First-principles data

Within PBEsol, Mg2AgF5 [Cmcm] is found to have a ΔHf of -2.82 eV atom⁻¹.
Within r2SCAN, tetragonal As1 La2 Sb1 (110) [P4/mmm] (18.9 Å film) is found to have an average nearest-neighbor distance of 3.125 Å, a vertical distance between the film's topmost and bottommost nuclei of 16.34 Å and a shortest interatomic distance of 2.997 Å.
Within PBEsol, tetragonal N2 Sc1 Zr1 (110) [P4/mmm] (6.8 Å film) is found to have a vacuum work function of 2.31 eV.
Co2Si3 [P-3m1] was studied in HLE17, where its D(E) averaged from about 0.2 eV below to about 0.2 eV above EF equals 0.325 states/eV per atom.
Within r2SCAN+SOC, a neutral Pt monovacancy (V_Pt) (site 3 of 4) in monoclinic Pt4 Si4 Ti3 Zr1 [Pm] (24-atom cell, from the pure elements) (remark: doubtful: it includes the strain energy of another functional's geometry) is found to have an energy of formation of 3.06 eV.
Within HSE06, monoclinic Ag2 Ge1 Hg1 S3 Te1 [Cm] is found to have a shortest interatomic distance of 2.234 Å.
Cu-site Mo (Mo_Cu) in cubic Cu3 Pt1 [Pm3̄m] (1 in 24) was studied in MS-PBEl (remark: doubtful: it includes the strain energy of another functional's geometry), where its substitutional energy equals 0.49 eV.
Zn-site Hg (Hg_Zn) (site 1 of 2) in orthorhombic Cd4 Mg1 Te7 Zn2 [Imm2] (1 in 4) was studied in r2SCAN, where its substitutional energy equals 0.67 eV.
P substituting for S (next to 1 Ag, 1 In and 2 Sb) in AgInSbS4 [Imma] (1 in 16) was studied in HSE06 (remark: doubtful: the cells may differ in a second way, such as a distortion that only some of them made, so their differences needn't come from the stated change), where its substitutional energy equals 0.76 eV.
rhombohedral In1 Ni3 Se2 Sn1 [R3̄m] was studied in optB88-vdW, where its D(E) averaged from about 0.4 eV below to about 0.4 eV above EF equals 0.553 states/eV per atom.
Within PBEsol, cubic O1 Sn2 Ti6 (111) [Fm3̄m] (14.3 Å film) is found to have a surface energy σ of 1.75 J/m2.
A neutral Sb vacancy (next to 3 Pt and 1 Sb) in IrPt3Sb8 [R-3] (24-atom cell) was studied in r2SCAN, where its D(E) averaged from about 0.4 eV below to about 0.4 eV above EF equals 0.376 states/eV per atom.
A neutral Al-on-Ag antisite defect (Al_Ag) (next to 4 Ag and 6 Al) in monoclinic Ag5 Al7 Y1 [C2] (26-atom cell, from the pure elements) was studied in r2SCAN, where its energy of formation equals 0.32 eV.
Within r2SCAN, a neutral Pd-on-Sc antisite (12-fold site) in Sc5Pd2Au [I4/mcm] (32-atom cell, from the pure elements) is found to have an energy of formation of -0.30 eV.
triclinic In6 Y9 Zr1 [P1] (middle pair) was studied in HSE06 (remark: doubtful: it includes the strain energy of another functional's geometry), where its pair interaction energy E_int (negative values indicate attraction) equals 0.578 eV.
Within r2SCAN+D4, the (100) surface of CdZn2SeTe2 [I-4m2] (8.6 Å film) is found to have a surface energy σ of 0.37 J/m2.
trigonal Mo1 O8 W1 Zr1 [P3m1] was studied in PET-OMat-S+D3(BJ) (machine-learned potential), where its V/N equals 16.9 Å^3/atom.
Within PBEsol, a neutral Pd-on-Sn antisite defect (Pd_Sn) in orthorhombic Pd4 Sn1 [Fdd2] (30-atom cell, Pd-rich) is found to have an energy of formation of 0.15 eV.
monoclinic Hf1 Pt2 Se8 Ti1 [P2/m] was studied in r2SCAN+rVV10 (remark: doubtful: it includes the strain energy of another functional's geometry), where its ΔHf equals -0.85 eV atom⁻¹.
Within r2SCAN+rVV10, Rb substituting for Ba (site 2 of 2) in Ba2MnO3 [C2/c] (1 in 8) (remark: not the ground state) is found to have a net spin magnetisation per cell of 19 μ_B and a largest local spin magnetic moment μ_spin of 3.924 μ_B.
tetragonal Cu2 Gd1 O4 [I4₁/a] was studied in PBEsol+DMFT, where its long-time d-shell moment in the paramagnet (maximum over sites) equals 0.319 μ_B and its max. d-shell μ_inst equals 0.863 μ_B.
Within r2SCAN+D3(BJ), monoclinic Bi1 Cu1 O2 (010) [C2/m] (5.4 Å film) is found to have a surface energy σ of 0.66 J/m2.
Within HSE06, monoclinic Ba2 Ca4 Sr3 [C2/m] is found to have a calculated band-gap energy of 0.00 eV.
A neutral Bi monovacancy (V_Bi) (7-fold site) in triclinic Bi2 Mn1 Te4 [P1̄] (28-atom cell, from the pure elements) was studied in PBEsol (remark: not the ground state), where its energy of formation equals 0.82 eV.
Within HSE06, CsAuS2 [P4/mbm] is found to have a ΔHf of -0.61 eV atom⁻¹.
L-Mg₂NF (001) (10.0 Å film) was studied in HSE06, where its calculated lowest direct band-gap energy E_dir equals 3.291 eV.
trigonal Br6 Cs1 Ge1 Sb1 [P312] was studied in PBEsol (remark: doubtful), where its direction-averaged hole mass mh (harmonic mean) equals 4.954 mₑ.
MnCu3O4 [Fmmm] was studied in r2SCAN, where its average nearest-neighbor distance around Mn (CN = 4) equals 1.902 Å.
Within HSE06+D3, an isolated sheet of monoclinic Bi2 S3 Sb4 Te6 [Cm] (1 layer) is found to have an electron affinity of 4.43 eV.
Within HSE06, monoclinic Ni1 S4 V2 (010) [C2/m] (4.8 Å film) (remark: doubtful: it includes the strain energy of another functional's geometry) is found to have a surface energy σ of 0.55 J/m2.
Within PBEsol, Co4Ni6CuRu [I4/mmm] is found to have a ΔHf of 0.09 eV atom⁻¹.
A neutral Zn monovacancy (V_Zn) (site 1 of 3) in orthorhombic Ge1 Sr4 Zn3 [Pmm2] (32-atom cell, from the pure elements) was studied in SOGGA11 (remark: doubtful: it includes the strain energy of another functional's geometry), where its energy of formation equals 0.59 eV.